- hydroxylated h-La₂O₃(0001) with 10.0 OH/nm², reaction O-AlMeCl* + H2O → O-AlCl(OH)* + CH4 (co-reactant's ligand exchange; following O-H* + AlMe2Cl → O-AlMeCl* + CH4; the grafted Al is bonded to one O and one OH of the surface), 1.20 nm² supercell: r²SCAN+rVV10 (remark: the saddle covers only a later part of the step) lower bound on the transition state's imaginary frequency 853 cm-1
- titanium (space group P6₃/mmc, hexagonal), free-standing (101̄0) slab, 1.78 nm thick,, 14 atomic layers, both surfaces Ti-terminated and cleaved 0.85 Å above the next layer, T = 300 K, transport along [12̄10]: PBEsol on rescaled r²SCAN geometries (remark: not checked against measurements; functionals differ widely on its moments) ballistic conductance per width (Fermi level shifted by -0.2 eV) 13.1 G₀/nm, ballistic conductance per width (Fermi level shifted by -0.1 eV) 15.0 G₀/nm, ballistic conductance per width (Fermi level shifted by +0.1 eV) 17.9 G₀/nm, ballistic conductance per width (Fermi level shifted by +0.2 eV) 22.6 G₀/nm
- amorphous InZnO_x (In/Zn = 2/1), O atom (bonded to 1 In and 3 Zn at 1.94 to 2.30 Å), quenched, defect-free, sample ID 6: LAK on r²SCAN geometries (remark: such values missed their lab check; a learned potential made the glass) quadrupole coupling C_Q of ¹⁷O -2.69 MHz
- silicon (space group Fd3̄m, cubic), Nb_Si at the 90° Shockley partial, Burgers vector 1/6⟨112⟩, line along ⟨110⟩, glide plane (111), core structure: glide set, with the single-period reconstruction, one defect per 15.4 Å of line: HSE06 on r²SCAN geometries (remark: not checked against measurements) most stable charge state (at the core, Fermi level at mid-gap) 0.00 e, most stable charge state (in the bulk, Fermi level at mid-gap) 0.00 e, transition level above the bulk valence band (+1/0, at the core) 0.23 eV, transition level above the bulk valence band (0/-1, at the core) 0.71 eV, transition level above the bulk valence band (+1/0, in the bulk) 0.40 eV, transition level above the bulk valence band (0/-1, in the bulk) 0.66 eV
- free-standing Hf₀.₅Zr₀.₅O₂ slab (parent phase: polar orthorhombic Pca21, orientation: (001), cation layers: 6), polar axis c, Hf and Zr in alternating planes, 1×2 cell, with 2 OH⁻ on the positive face and 2 H⁺ on the negative face, doped with 1 Ca for Hf and 1 O vacancy per 53 Å² cell, dopants in the outermost cation layer at the positive face: r²SCAN+rVV10 (remark: not checked against measurements; includes a lasting rearrangement of the host) mean effective coordination number of Ca 5.1, mean bond length of Ca 2.388 Å, mean Bader charge of Ca 1.64 e, shortest distance from Ca to O vacancy 1.96 Å, mean change in the bond vectors far from the dopants 0.01 Å
- monoclinic ZrO₂(1̄11) hydroxylated to 4.5 bridged OH groups/nm², C atom (bonded to 3 C and Pt) of intact adsorbed Pt(MeCp)Me3, surface coverage 0.75 nm⁻²: PBEsol ΔSCF on r²SCAN+rVV10 geometries (remark: its lab check passed, but had no case like this) core-level C 1s binding energy (from the vacuum level of the adsorbate-free surface, calibrated to one measured line) 289.85 eV
- vacancy on the C site near the SiO₂-on-4H-SiC(112̄0) interface, in 4H-SiC, 2.3 Å from interface 1, site coordinated by 4 Si: DFT-r2SCAN (remark: one site in one model; the carrier is trapped on other atoms nearby; involves a charge that breaks a bond of the interface's own; the same calculation in HSE06 missed its lab check) effective correlation energy U (charge +1) 1.31 eV, effective correlation energy U (charge 0) 0.97 eV, effective correlation energy U (charge -1) 0.80 eV
- amorphous In-Zn oxide (In:Zn = 1:1), H atom (neighbours In at 1.88 Å (which has 4 O), Zn at 1.99 Å (5 O), In at 2.16 Å (5 O); nearest O at 2.54 and 2.54 Å) at interstitial H (charge -1; as H on metal; nearest metals In at 1.9 Å, Zn at 2.0 Å, In at 2.2 Å, In at 3.0 Å and In at 3.4 Å): LAK on r²SCAN geometries (remark: such values missed their lab check, which had only other elements; a learned potential made the glass; usually not the lowest form at this charge; includes a lasting rearrangement of the glass) quadrupole coupling C_Q of ²H 0.033 MHz, field-gradient asymmetry η 0.47
- non-crystalline In–Ga–Zn oxide with [In]:[Ga]:[Zn] = 1:4:1, O atom (neighbours Ga at 1.86 Å (which has 5 O), Ga at 1.87 Å (5 O), Ga at 1.94 Å (5 O); 2.64 Å from the defect) at an O vacancy (charge 0; the missing O was bonded to 1 In, 1 Ga and 1 Zn; nearest metals In at 2.3 Å, Zn at 2.3 Å, Ga at 2.6 Å, Ga at 2.6 Å and Zn at 3.2 Å): r²SCAN with half a core hole (remark: such values missed their lab check; a learned potential made the glass; it may ionize in a larger cell; includes a lasting rearrangement of the glass) shift of the onset of the O K-edge absorption (relative to the same atom without the defect) -0.26 eV, shift of the centroid of the O K-edge absorption (relative to the same atom without the defect) 0.32 eV
- bare Mo(110), band of the symmetric stretch of H bonded to Mo and Si (mixed with the antisymmetric stretch of H bonded to Mo and Si; 2 modes per cell) at the reacting site after the step SiH4 → SiH3* + H*, 1.1 nm² cell: rev-vdW-DF2 (remark: not checked against measurements; the product may have lower forms) infrared intensity (per cell, field normal to the surface) 21 km/mol
- polar orthorhombic hafnium oxide (space group Pca2₁, orthorhombic), substitutional Sr impurity at the Hf site neighboring a substitutional F impurity at the O site, global-minimum configuration found for each charge state: DFT-HSE06 (remark: not checked against measurements) relaxation volume (charge -3, Fermi level at the valence band top) 16.3 Å³, relaxation volume (charge -3, Fermi level at the conduction band bottom) 12.1 Å³, slope of the formation energy with tensile biaxial strain in the (001) plane (charge -3, Fermi level at the valence band top) -222 meV/%, slope of the formation energy with tensile strain under uniaxial stress along [100] (charge -3, Fermi level at the valence band top) -26 meV/%
- OH-terminated α-cristobalite SiO₂(101) bearing 4.9 single Si–OH groups per square nanometer, C atom (in CH4Al; bonded to 3 H and Al) of the adsorbed product of the step O-AlMe(OiPr)* → O-AlHMe* + Me2C=O (earlier: AlMe2(OiPr) monomer binds at O-H and loses Me as CH4), surface coverage 0.61 nm⁻²: r²SCAN on r²SCAN+rVV10 geometries (remark: the product may have lower forms) Bader charge of C (ground state) -0.71 e, Bader charge of C (with the core hole, counting its charge) -1.37 e, adsorbate's gain of Bader electrons with the core hole (which overstates the charge transfer) 0.10
- hexagonal gallium nitride, substitutional Sn impurity at the Ga site neighboring a substitutional Li impurity at the Ga site, charge -1, atom: Li with 4 N at 2.00 to 2.05 Å, part of the defect: HSE06 ΔSCF on r²SCAN geometries (remark: such values missed their lab check, which had only other elements) core-level Li 1s binding-energy shift (relative to Li on Ga's site at charge -2) 0.43 eV
- acid-hydrolytic Ge-H bond rupture in the GeH(SiH₃)₂-H cluster of SiGe with H₃O⁺ in water, extra explicit H2O: 3, etchant: 1 mol/L, pathway: direct, no adduct: ωB97M-V/SMD//B3LYP-D4 (remark: this method missed its lab check) electronic energy of the reactant complex relative to the separated reactants -21.3 kJ/mol, electronic energy of the transition state relative to the separated reactants (Ge-O forms, Ge-H breaks and 2 H transfers) 92.7 kJ/mol, electronic energy of the product complex relative to the separated reactants 0.8 kJ/mol
- an adlayer of NiCp on Ni/Si-terminated NiSi(010) (axes b < a < c), 1.73 nm² cell: r²SCAN+rVV10//rev-vdW-DF2 (remark: not checked against measurements) mean formation energy per adsorbate (0.6 per nm², against Ni(s), CH4(g) and H2(g)) 4.38 eV, mean formation energy per adsorbate (1.2 per nm², against Ni(s), CH4(g) and H2(g)) 4.65 eV, mean formation energy per adsorbate (1.7 per nm², against Ni(s), CH4(g) and H2(g)) 4.80 eV, mean formation energy per adsorbate (2.3 per nm², against Ni(s), CH4(g) and H2(g)) 4.87 eV, mean formation energy per adsorbate (2.9 per nm², against Ni(s), CH4(g) and H2(g)) 4.95 eV, mean formation energy per adsorbate (3.5 per nm², against Ni(s), CH4(g) and H2(g)) 5.09 eV
- bilayer of α-In2Se3-type Al2Se3 (fourfold side up) on α-In2Se3-type Al2Se3 (fourfold side down) with its upper layer shifted 1/6 of the cell's long diagonal from AbBcA AcBbA stacking, sites lettered from the bottom, anions in capitals, AbBcA BaCcB is at 1/3: r²SCAN+rVV10 (remark: not checked against measurements) energy relative to AbBcA BaCcB stacking 40.82 meV per unit cell, interlayer spacing between the facing atomic planes 3.629 Å, electrostatic potential step (vacuum above minus below) 5.5 mV
- nickel monoaluminide (space group Pm3̄m, cubic), F atom adsorption on the (110) surface, (5 4 1̄) vicinal without reconstruction, 10.5 Å wide terraces separated by steps running along [11̄1], F–F spacing 9.9 Å parallel to the steps: RPBE on rescaled PBEsol geometries (remark: the same calculation in r2SCAN+rVV10 missed its lab check) binding energy to the step (from its best terrace site to its best step site, positive if it gathers at steps) 0.56 eV, change in the step energy per length (on moving the F from the terrace to the step) -56 meV/Å, log10 of the ratio of its best step site's occupancy to its best terrace site's (dilute Boltzmann estimate at 25 °C) 9.5, log10 of the ratio of its best step site's occupancy to its best terrace site's (dilute Boltzmann estimate at 200 °C) 6.0, log10 of the ratio of its best step site's occupancy to its best terrace site's (dilute Boltzmann estimate at 400 °C) 4.2
- an NbOI2-type monolayer of NbOFCl (F above, Cl below), relaxed from a polar start: DFT-r2SCAN (remark: not checked against measurements; another form is lower than the polar one) lattice constant along the metal-oxygen chain axis 3.850 Å, lattice constant along the halogen-bridged axis 6.358 Å, thickness between its outer atomic planes 3.50 Å, metal dimerization (long minus short metal-metal distance across the halogen bridges) 0.704 Å, in-plane 2D polarization 133 pC/m, electrostatic potential step (vacuum above minus below) -0.942 V
- amorphous InGaO_x (In/Ga = 3/1), In atom (bonded to 6 O; 2.76 Å from the defect) at interstitial H (charge -1; as a hydroxyl; nearest metals Ga at 2.7 Å, Ga at 2.7 Å, In at 2.8 Å, In at 2.8 Å and Ga at 3.2 Å): HSE06 on r²SCAN geometries (remark: such values missed their lab check, which had only other elements; a learned potential made the glass; metals trap two of the electrons, and in HSE06 such forms are almost never as stable as charge +1; includes a lasting rearrangement of the glass) quadrupole coupling C_Q of ¹¹⁵In -207 MHz
- single W adatom on Pt(111) with both in-plane lattice constants reduced by 3%: transition-state theory on r²SCAN+rVV10 (remark: not checked against measurements; the program warned about an electronic state; the prefactor is assumed, and may be tenfold off; only a scale, as the barrier is under 3 kT) rate per path of hopping in the easiest direction (400 °C) 7.9e+11 s⁻¹
- adsorbate-free Ge(100) with buckled Ge-Ge dimers in a p(2×2) arrangement, O atom (bonded to C; O-C 1.14 Å; one of 5 alike) of intact adsorbed dicobalt hexacarbonyl tert-butylacetylene, surface coverage 0.78 nm⁻²: r²SCAN on r²SCAN+rVV10 geometries (remark: partly dissociated, with a bond stretched by over 18%; less sure, as electrons probably drifted into a level that the hole pulls down) Bader charge of O (with the core hole, counting its charge) -0.69 e, adsorbate's gain of Bader electrons with the core hole (which overstates the charge transfer) 0.33
- substrate-free film of 4 cation layers cut parallel to (110) from crystalline TiO₂ of the α-PbO₂ structure type (Pbcn), 2 adsorbed H₂O per face per 35 Å² surface unit cell, indices based on a 4.5 × 5.5 × 4.9 Å unit cell: one-shot HSE06 on r²SCAN+rVV10 orbitals and geometries (remark: not checked against measurements; these methods wrongly put other TiO2 phases below rutile) energy relative to the bulk rutile (P42/mnm) phase and free H2O at 0 K -38.0 meV per cation, energy of the crystal that it was cut from relative to the bulk rutile (P42/mnm) phase -8.7 meV per cation
- ScAl7N8 (space group Cm), interstitial Ag, an ordered alloy: r²SCAN with HSE06 band edges (remark: a lower state may be missing; not converged with the cell's size) zero phonon line (hole capture at charge -1) 4.52 eV, relaxation energy (hole capture at charge -1) 0.84 eV, mean phonon energy (hole capture at charge -1) 64 meV, classical barrier to nonradiative capture (hole capture at charge -1) 4.03 eV, emission width at 300 K (hole capture at charge -1) 0.59 eV
- aqueous H2O attack on the Si-O bond of the Si(CH₂Cl)(CH₃)₂-OSiH₃ cluster (silylated oxide or low-k film model), associative pathway in pure water, 3 extra explicit H2O: r²SCAN-D4/SMD//B3LYP-D4 (remark: this method missed its lab check) Gibbs energy of the reactant complex relative to the separated reactants (25 °C) 20.2 kJ/mol, Gibbs energy of the first transition state relative to the separated reactants (Si-O forms, 25 °C) 122.8 kJ/mol, Gibbs energy of the first intermediate relative to the separated reactants (adduct, 25 °C) 116.4 kJ/mol, Gibbs energy of the second intermediate relative to the separated reactants (adduct, 25 °C) 118.2 kJ/mol, Gibbs energy of the third transition state relative to the separated reactants (Si-O breaks and 2 H transfers, 25 °C) 115.9 kJ/mol, Gibbs energy of the product complex relative to the separated reactants (25 °C) 26.6 kJ/mol